DFT results

crystal & symmetry & system & theory & remark & log10 of the vacancies per host atom needed to trap half of the O (100 °C) & log10 of the vacancies per host atom needed to trap half of the O (400 °C) & log10 of the vacancies per host atom needed to trap half of the O (800 °C) \\
\hline
V2AlC & P63/mmc & O trapped at a vacancy of Al & RPBE on rescaled r2SCAN geometries & not checked against measurements & -7.2 & -4.5 & -3.3 \\
NbN (niobium(III) nitride) & No. 187 & V_N–O complex & PBEsol on rescaled r2SCAN geometries & not checked against measurements & -83.7 & -46.7 & -29.6 \\
TiC & Fm-3m & O trapped at a vacancy of C & r2SCAN+rVV10 on rescaled r2SCAN geometries & not checked against measurements & -57.7 & -31.7 & -19.7 \\
VC (vanadium(IV) carbide) & No. 225 & V_C–O complex & DFT (r2SCAN) & not checked against measurements; run without spin, though r2SCAN would give the crystal moments & -40.9 & -22.4 & -13.8 \\